Calculated properties

AuLaBaSe2S in Cmcm
functional: HSE06
calculated smallest direct gap: 2.30 eV
calculated Eg (with SOC): 2.07 eV
calculated SOC-corrected minimum direct gap: 2.24 eV